Calculated properties

With r2SCAN + a Boltzmann size-effect model, we obtain for VIr3 (Pm-3m) ((110) top surface, current in that plane and perpendicular to [001], single crystal with fully diffuse surfaces) (remark: not checked against measurements; its bulk resistivity comes from a calculation that missed its lab check) a thin-film resistivity at 295 K (5 nm thick) of 20.1 μΩ cm, a thin-film resistivity at 295 K (10 nm thick) of 15.7 μΩ cm and a thin-film resistivity at 295 K (20 nm thick) of 13.3 μΩ cm.

Calculations on face-centered cubic Rh (monocrystalline, zero surface specularity, mean over crystallographic orientations) with RPBE + a Boltzmann size-effect model yield a thin-film resistivity at 295 K (5 nm thick) of 8.16 μΩ cm, a thin-film resistivity at 295 K (10 nm thick) of 6.54 μΩ cm, a thin-film resistivity at 295 K (20 nm thick) of 5.71 μΩ cm and a thin-film resistivity at 295 K (50 nm thick) of 5.24 μΩ cm.

With r2SCAN + a Boltzmann size-effect model, we obtain for RhSi (Pnma) ((001) top surface, current in that plane and perpendicular to [010], single crystal with fully diffuse surfaces) (remark: not checked against measurements; its bulk resistivity comes from a calculation that missed its lab check) a thin-film resistivity at 295 K (5 nm thick) of 379 μΩ cm, a thin-film resistivity at 295 K (10 nm thick) of 308 μΩ cm and a thin-film resistivity at 295 K (20 nm thick) of 274 μΩ cm.

Calculations on Ni3Sn (Pmmn) (orientation-averaged, single crystal, totally diffuse boundaries (p = 0), setting with a < b) with r2SCAN+SOC + a Boltzmann size-effect model (remark: not checked against measurements; its bulk resistivity comes from a calculation that missed its lab check) yield a thin-film resistivity at 295 K (5 nm thick) of 18.3 μΩ cm, a thin-film resistivity at 295 K (10 nm thick) of 13.4 μΩ cm, a thin-film resistivity at 295 K (20 nm thick) of 10.7 μΩ cm and a thin-film resistivity at 295 K (50 nm thick) of 9.12 μΩ cm.

With r2SCAN + a Boltzmann size-effect model, we obtain for NiAs-type CuSn ((11-20) single crystal, transport along [0001], fully diffuse surface scattering (p = 0)) (remark: not checked against measurements; its bulk resistivity comes from a calculation that missed its lab check) a thin-film resistivity at 295 K (5 nm thick) of 17.1 μΩ cm, a thin-film resistivity at 295 K (10 nm thick) of 12.4 μΩ cm and a thin-film resistivity at 295 K (20 nm thick) of 9.66 μΩ cm.

Calculations on B20 CoSi (P213) (averaged over orientations, single crystal with fully diffuse surfaces) with r2SCAN + a Boltzmann size-effect model (remark: not checked against measurements; its bulk resistivity comes from a calculation that missed its lab check; leaves out conduction by topological surface states) yield a thin-film resistivity at 295 K (5 nm thick) of 208 μΩ cm, a thin-film resistivity at 295 K (10 nm thick) of 149 μΩ cm, a thin-film resistivity at 295 K (20 nm thick) of 114 μΩ cm and a thin-film resistivity at 295 K (50 nm thick) of 89.3 μΩ cm.

Calculations on YAu2 (I4/mmm) ((101) single crystal, transport along [010], fully diffuse surface scattering (p = 0)) with r2SCAN + a Boltzmann size-effect model (remark: not checked against measurements; its bulk resistivity comes from a calculation that missed its lab check) yield a thin-film resistivity at 295 K (5 nm thick) of 26.6 μΩ cm, a thin-film resistivity at 295 K (10 nm thick) of 19.5 μΩ cm and a thin-film resistivity at 295 K (20 nm thick) of 15.7 μΩ cm.

Calculations on L12 ScRh3 (monocrystalline, zero surface specularity, mean over crystallographic orientations) with RPBE + a Boltzmann size-effect model (remark: not checked against measurements; its bulk resistivity comes from a calculation that missed its lab check) yield a thin-film resistivity at 295 K (5 nm thick) of 24.2 μΩ cm, a thin-film resistivity at 295 K (10 nm thick) of 20.2 μΩ cm, a thin-film resistivity at 295 K (20 nm thick) of 18.1 μΩ cm and a thin-film resistivity at 295 K (50 nm thick) of 16.9 μΩ cm.

With r2SCAN + a Boltzmann size-effect model, we obtain for Ta2Si (I4/mcm) ((101) single crystal, transport along [11-1], fully diffuse surface scattering (p = 0)) (remark: not checked against measurements; its bulk resistivity comes from a calculation that missed its lab check) a thin-film resistivity at 295 K (5 nm thick) of 56.4 μΩ cm, a thin-film resistivity at 295 K (10 nm thick) of 47.8 μΩ cm and a thin-film resistivity at 295 K (20 nm thick) of 43.2 μΩ cm.

Calculations on Rh2Si (Pnma) (monocrystalline, zero surface specularity, mean over crystallographic orientations) with PBEsol + a Boltzmann size-effect model (remark: not checked against measurements; its bulk resistivity comes from a calculation that missed its lab check) yield a thin-film resistivity at 295 K (5 nm thick) of 59.7 μΩ cm, a thin-film resistivity at 295 K (10 nm thick) of 52.6 μΩ cm, a thin-film resistivity at 295 K (20 nm thick) of 49.1 μΩ cm and a thin-film resistivity at 295 K (50 nm thick) of 47.1 μΩ cm.

With r2SCAN + a Boltzmann size-effect model, we obtain for ZrSi2-type HfSi2 (monocrystalline, zero surface specularity, mean over crystallographic orientations) (remark: not checked against measurements; its bulk resistivity comes from a calculation that missed its lab check) a thin-film resistivity at 295 K (5 nm thick) of 46.3 μΩ cm, a thin-film resistivity at 295 K (10 nm thick) of 34.0 μΩ cm, a thin-film resistivity at 295 K (20 nm thick) of 27.3 μΩ cm and a thin-film resistivity at 295 K (50 nm thick) of 23.1 μΩ cm.

Calculations on LuGe2 (Cmcm) ((100) top surface, current along [001], single crystal with fully diffuse surfaces) with r2SCAN + a Boltzmann size-effect model (remark: not checked against measurements; its bulk resistivity comes from a calculation that missed its lab check) yield a thin-film resistivity at 295 K (5 nm thick) of 26.8 μΩ cm, a thin-film resistivity at 295 K (10 nm thick) of 21.5 μΩ cm and a thin-film resistivity at 295 K (20 nm thick) of 18.8 μΩ cm.